{"formula": "hexagonal GaN", "case": "iron–oxygen defect pair (Fe_Ga–O_N), charge 0, spin 2, about Cs symmetry, nucleus: Ga with 4 N at 1.90 to 1.96 Å, 3.28 Å from the atom with the most spin", "xc": "HSE06", "remark": "the isotropic part lacks core polarization", "A_iso(⁶⁹Ga) [MHz]": -3.62, "Ga-69 dipolar hyperfine constant A_dip (A∥ = A_iso + 2A_dip) [MHz]": 0.51}
{"formula": "beta-Ga2O3", "sg": "C2/m", "case": "Ca on Ga's site next to a vacancy of Ga, charge -1, spin 1/2, on the Ga site with 4 O at a mean 1.84 Å and the Ga site with 6 O at a mean 2.00 Å, about C1 symmetry, nucleus: Ga with 5 O at 1.87 to 2.05 Å, 3.85 Å from the atom with the most spin", "xc": "PBEsol on HSE06 geometries", "remark": "the isotropic part lacks core polarization", "A_iso(⁶⁹Ga) [MHz]": -5.05, "Ga-69 dipolar hyperfine constant A_dip (A∥ = A_iso + 2A_dip) [MHz]": 0.71}